DFT results

| Compound | System | Functional | Remark | Result |
|---|---|---|---|---|
| Sb at the Σ7 (321)/[-111] symmetric tilt GB in bcc Mo | area per solute atom of 0.93 nm² | RPBE | only its sign in r2SCAN was checked against measurements | Rice-Wang change in the work of separation per solute atom (negative if embrittling) (solute left where the cleavage finds it) -1.35 eV |
| bcc W bicrystal with C at its Σ3 (110) twist boundary | area per solute atom of 0.85 nm² | PBEsol | only its sign in r2SCAN was checked against measurements | Rice-Wang change in the work of separation per solute atom (negative if embrittling) (solute at its most stable site on either fracture surface) -0.60 eV |